Calculated properties

Calculations on NbRuCoAl (No. 216) with SOGGA yield a density of states within about 0.4 eV of the Fermi level of 0.628 states/eV per atom, a spin polarisation near the Fermi level of 45.20 % and a largest spin moment on one atom of 0.821 μB.
With vdW-DF-cx, we obtain for YLuCr<sub>2</sub>O<sub>8</sub> (No. 119) (1:1 superlattice) a density of states within about 0.4 eV of the Fermi level of 0.407 states/eV per atom, a spin polarisation near the Fermi level of 92.48 % and a largest spin moment on one atom of 0.858 μB.